First-principles data

At the r2SCAN+rVV10 level, Ti2SnMoS8 in Pmm2 shows a volume of 20.2 Å³/atom.